crystal  space group  method  remark  highest Γ-point phonon frequency including LO-TO splitting [cm^-1]
rock-salt NbC  #225  vdW-DF2  the same as without the splitting, since it is a metal in vdW-DF2  458
monoclinic YK3F6  -  LDA  -  488